crystal  case  method  remark  harmonic freq. (intensity-weighted avg.) [cm⁻¹]  harmonic wavenumber ν̃ of the deuterated analogue (D instead of H) [cm⁻¹]
SiO2(101) (α-cristobalite, 4.9 single silanols/nm²)  band of the antisymmetric N-C stretch of CH3 bonded to N (mixed with the rock of CH3 bonded to N; 2 modes per cell) at the reacting site after the step O-SiMe3* + Sn(NMe2)4 → O-Sn(NMe2)3* + SiMe3(NMe2) (earlier: SiMe3(NMe2) binds at O-H and loses NMe2 as HNMe2), cell covering 1.6 square nanometres  r2SCAN+rVV10  such values missed their lab check in r2SCAN+rVV10; the product may have lower forms  1181  1172